DFT results

[r2SCAN+D4] trigonal In2Al4PSb5 (P3m1, No. 156): median optical excitation energy = 3.797 eV
[r2SCAN+rVV10] rhombohedral silver bismuth diselenide (R-3m, No. 166), P = 6 GPa: median optical excitation energy = 2.587 eV
[HSE06+BSE] tetragonal BaAgPS4 (I-4, No. 82): median optical excitation energy = 6.191 eV
[DFT-PBEsol] NaBe2Zn2P3 (C2/m), R-3m order with 67% unlike pairs: median optical excitation energy = 4.223 eV
[DFT-r2SCAN] rhombohedral perovskite lanthanum aluminum oxide: median optical excitation energy = 9.630 eV
[DFT-PBEsol] tetragonal Cs2PdCdBr6 (I4/mmm, No. 139): median optical excitation energy = 1.601 eV, G_VRH = 8.83 GPa, polycrystalline Young's modulus (Hill) = 22.81 GPa, elastic modulus C11 = 34.27 GPa, elastic modulus C12 = 18.87 GPa
[DFT-r2SCAN] ilmenite-type zinc tin trioxide (R-3, No. 148): median optical excitation energy = 9.107 eV
[mBJ] tetragonal KAlSiO4 (I-4, No. 82), -1.5% (001) biaxial strain, out-of-plane dimension fixed: median optical excitation energy = 16.85 eV
[DFT-PBEsol] orthorhombic barium metasilicate: median optical excitation energy = 10.73 eV
[DFT (LDA)] SbOI (P4/nmm): median optical excitation energy = 4.111 eV
[DFT-PBEsol] orthorhombic Sc2VAsO8 (Amm2, No. 38), +0.75% isotropic strain within the (001) plane: median optical excitation energy = 6.948 eV, total energy per atom referenced to zero strain = 0.698 meV/atom, avg. in-plane stress (+ = tension) = 1.343 GPa
[TASK] triclinic AgGaSO (P1, No. 1), P1 chemical order, 55% hetero-pairs (remark: doubtful: a label or description may not fit the structure that was computed): median optical excitation energy = 7.696 eV
[G0W0+BSE] 2H-strontium nickelate, P = 9 GPa (remark: doubtful: the differences between the cells may be largely numerical noise or rounding): median optical excitation energy = 6.411 eV
[SCAN] hexagonal tungsten silicide (P6222, No. 180), uniaxial strain ∥ [0001]: +2%, transverse dimensions constant: median optical excitation energy = 3.531 eV, total energy per atom referenced to zero strain = 6.951 meV/atom, uniaxial tensile stress (negative in compression) = 8.089 GPa
[DFT-PBEsol] rhombohedral KGaC2O6 (R-3, No. 148): median optical excitation energy = 11.33 eV
[HSE06+BSE] monoclinic NaZrPO5 (C2/c, No. 15), +3.6% (001) biaxial strain, out-of-plane dimension fixed: median optical excitation energy = 8.558 eV
[DFT-r2SCAN] anticotunnite dilithium oxide: median optical excitation energy = 10.55 eV
[DFT-r2SCAN] tetragonal ordered CaSn0.5Ge0.5O3 (I4/m, No. 87), in the unit cell of Ca2TiGeO6: median optical excitation energy = 10.27 eV
[DFT-r2SCAN] HgCd7S6Se2 (P3m1): median optical excitation energy = 5.635 eV
[DFT-PBEsol] monoclinic Ag2CdSiS2Se2 (C2, No. 5), -1.6% isotropic strain within the (001) plane: median optical excitation energy = 4.619 eV, total energy per atom referenced to zero strain = 2.431 meV/atom, avg. in-plane stress (+ = tension) = -0.980 GPa
[HSE06+BSE] hexagonal bismuth(III) fluoride (P63/mmc, No. 194), P = 5 GPa: median optical excitation energy = 7.269 eV
[r2SCAN+rVV10] HgPbS (P3m1), on the lattice of HgGeS: median optical excitation energy = 2.552 eV
[DFT-PBEsol] cubic perovskite potassium metaniobate, +1% [001] uniaxial strain: median optical excitation energy = 5.018 eV, total energy per atom referenced to zero strain = 1.402 meV/atom, uniaxial tensile stress (negative in compression) = 3.730 GPa
[G0W0+BSE] rhombohedral CaBi2GeO6 (R3, No. 146): median optical excitation energy = 6.155 eV
[DFT-r2SCAN] rhombohedral Y2ScGaO6 (R-3, No. 148), in the unit cell of Y2ScAlO6: median optical excitation energy = 9.240 eV
[DFT-r2SCAN] tetragonal strontium tin oxide, P = 3 GPa: median optical excitation energy = 9.747 eV
[DFT-PBEsol] HfGeO4 (I41/a), -1.2% biaxial strain in the (110) plane: median optical excitation energy = 9.343 eV, total energy per atom referenced to zero strain = 3.537 meV/atom, avg. in-plane stress (+ = tension) = -4.315 GPa
[DFT-r2SCAN] trigonal RbAgSiCl6 (P312, No. 149), P = 2 GPa: median optical excitation energy = 10.06 eV
[DFT-r2SCAN] orthorhombic NaCuSe (Cmme, No. 67), +1% isotropic strain within the (001) plane (remark: doubtful: it relaxed to a cell whose proportions differ from the given one's by over 8%): median optical excitation energy = 5.275 eV, total energy per atom referenced to zero strain = 0.313 meV/atom, avg. in-plane stress (+ = tension) = 0.189 GPa
[rev-vdW-DF2] 4H-stannic sulfide, P = 2 GPa: median optical excitation energy = 4.691 eV
[TASK] orthorhombic Ba3PSb (Pmmn, No. 59): median optical excitation energy = 4.661 eV
[DFT-r2SCAN] rhombohedral SrBi2PbO6 (R3, No. 146), in the unit cell of SrBi2TiO6: median optical excitation energy = 6.261 eV